Calculated properties

LAK + Boltzmann transport with a constant mean free path predicts that Y$_3$Ni$_4$B$_4$C$_3$ (I4/mmm, no. 139) (r2SCAN structure) (remark: the same calculation in r2SCAN missed its lab check) has an apparent carrier concentration from the magnitude of the mean Hall coefficient at 295 K of 0.890 ×10²² cm⁻³ and a μ$_{Hall}$/ℓ (T = 295 K, MFP ℓ in nm) of 3.26 cm²/(V s). B3LYP-D4/C-PCM gives the 1st TS of Ga-P scission in GaP wet etching (etchant HF, water solvent, cluster model Ga(OH)$_2$(H$_2$O)-PH$_2$) (4 further explicit waters, etchant at 1 mol/L, a path on which the metal first binds the new group; at this point: H transfer) a distance between the central Ga and the leaving P of 2.363 Å and a modulus of the imaginary frequency ω$_i$ of 804 1/cm.